| formula | symmetry | functional | result |
|---|---|---|---|
| bcc Sc | - | PBEsol | D(E) averaged from about 0.4 eV below to about 0.4 eV above EF 2.221 states/eV per atom; E − E_hcp 112.4 meV/atom |
| Co3PtSi8 | C2/m | r²SCAN | D(E) averaged from about 0.4 eV below to about 0.4 eV above EF 0.256 states/eV per atom |